Simulation summary

At the rev-vdW-DF2 level, an ordered monolayer of the phosphonic acid C10H6F17O3P (R-PO(OH)2 → RPO3* + H2, R = 1H,1H,2H,2H-perfluorodecyl) on bare Cu(100) (2.25 molecules per nm², 1 per cell) (remark: not checked against measurements) shows a reaction energy per molecule (from the uncoated surface and the gas, negative if favourable) of -1.85 eV, a reaction energy per area (from the uncoated surface and the gas, negative if favourable) of -4.2 eV/nm² and a work function of the uncoated surface of 4.81 eV.